First-principles data

When Co$_3$Ga (space group Pmmn) is calculated with r2SCAN, the spectral width of the indefinite-permittivity range is 0.00 eV and the average interband ε₂ between 800 and 2500 nm is 42.